Simulation summary

crystal	space group	case	theory	result
wulfenite (lead molybdenum oxide)	-	-	r2SCAN	highest zone-centre vibration of the computed cell 884.1 cm⁻¹
cubic dilithium sulfide	-	-	PBE	highest zone-centre vibration of the computed cell 498.5 cm⁻¹
Hf₄Si₈Ta₃Ti	Pmm2	-	PET-OMat-S (machine-learned potential)	highest zone-centre vibration of the computed cell 374.0 cm⁻¹
zinc-blende aluminum monophosphide	F4̄3m	-	LDA	highest zone-centre vibration of the computed cell 441.5 cm⁻¹
Cd₄Hg₄SSe₄Te₃	Imm2	-	MACE-MPA-0+D3(BJ) (machine-learned potential)	highest zone-centre vibration of the computed cell 233.4 cm⁻¹; energy of mixing from HgCdSeTe and HgCdSeS in the Pmm2 structure 9.726 meV/atom
indium monoantimonide	-	-	r2SCAN	highest zone-centre vibration of the computed cell 168.2 cm⁻¹
HgMgSe₄Zn₂	Pmm2	-	LDA	highest zone-centre vibration of the computed cell 319.6 cm⁻¹
tiemannite (mercury(II) selenide)	-	-	revPBE	highest zone-centre vibration of the computed cell 163.2 cm⁻¹
AlAsGaP	Cm	-	GFN1-xTB (tight binding)	highest zone-centre vibration of the computed cell 387.9 cm⁻¹; energy of mixing from Ga2PAs and Al2PAs in the P3m1 structure -38.02 meV/atom
elemental silicon	-	-	MACE-MPA-0 (machine-learned potential)	highest zone-centre vibration of the computed cell 423.1 cm⁻¹
Y4As2S3	P-6m2	-	r2SCAN	highest zone-centre vibration of the computed cell 375.9 cm⁻¹
BrCl₃Li₄	Pm3̄m	-	PBEsol	highest zone-centre vibration of the computed cell 303.2 cm⁻¹; energy of mixing from LiCl and LiBr in the Fm-3m structure 12.27 meV/atom
Bi2Sb2S3Te3	-	sheet	PBE	highest zone-centre vibration of the computed cell 231.8 cm⁻¹
Ag₁₀Cl₃IP₂S₈	Cm	-	MACE-MPA-0 (machine-learned potential)	highest zone-centre vibration of the computed cell 474.6 cm⁻¹; energy of mixing from Ag5PS4Cl2 and Ag5PS4I2 in the Amm2 structure 1.11 meV/atom
AlAs₂Ga	P3m1	-	SevenNet-l3i5+D3(BJ) (machine-learned potential)	highest zone-centre vibration of the computed cell 343.0 cm⁻¹
Hf₃O₈Zr	I4̄2m	-	r2SCAN	highest zone-centre vibration of the computed cell 717.8 cm⁻¹; energy of mixing from ZrO2 and HfO2 in the P42/nmc structure 0.375 meV/atom
Li₄N₃PSi₂	Amm2	-	PET-OMat-S (machine-learned potential)	highest zone-centre vibration of the computed cell 1177 cm⁻¹
zircon-type ScAsO4	I41/amd	-	PBEsol	highest zone-centre vibration of the computed cell 884.1 cm⁻¹
CdS₆Zn₅	P31m	-	PBE	highest zone-centre vibration of the computed cell 318.8 cm⁻¹; energy of mixing from CdS and ZnS in the P63mc structure 6.332 meV/atom
AlN₂Sc	P4/mmm	-	LDA	highest zone-centre vibration of the computed cell 654.1 cm⁻¹; energy of mixing from ScN and AlN in the Fm-3m structure 189.0 meV/atom
MgZnCdHgSe4	Pm	-	r2SCAN	highest zone-centre vibration of the computed cell 295.4 cm⁻¹; energy of mixing from MgCd2HgSe4 and MgZn2HgSe4 in the Pmm2 structure 1.629 meV/atom
AlKTe₂	I4/mcm	-	PBEsol+D3(BJ)	highest zone-centre vibration of the computed cell 343.6 cm⁻¹
GeMg₂O₈SiZn₂	Cm	-	MACE-MPA-0 (machine-learned potential)	highest zone-centre vibration of the computed cell 878.6 cm⁻¹; energy of mixing from MgZnGeO4 and MgZnSiO4 in the C2/m structure -1.589 meV/atom
CuF₄Zn	I4/mcm	-	PBE	highest zone-centre vibration of the computed cell 492.9 cm⁻¹; largest spin moment on one atom 0.708 μB